Computed values

Q: What does DFT (r2SCAN) give for an additional Rb atom in organosilicate glass (SiCOH) with a 25% fraction of CH2 bridging groups (defect charge +1, ensemble average over cells) (remark: the glass is a bond-switching model)?
A: The QTAIM charge of Rb at the transition state of migration is 0.90 e, the net spin moment at the transition state of migration is 0 μB, the NN distance of Rb (migration transition state, TS) is 2.46 Å and the strain energy of the glass at the transition state of migration is 0.81 eV.